Computed values

| compound | space group | case | functional | density of states within about 0.4 eV of the Fermi level [states/eV per atom] |
|---|---|---|---|---|
| Hf6NiSi2 | P-62m | Ge substituting for Si, 1 in 6 | r2SCAN+SOC | 0.795 |
| WPd2Ag | P4/mmm | - | v2-sregTM | 0.548 |
| Pd5Al3 | Pbam, #55 | Cd_Pd center (next to 6 Al and 7 Pd), 5% Cd | DFT (r2SCAN) | 0.332 |
| Nb4CoAs | P4/mcc | - | DFT-PBEsol | 0.835 |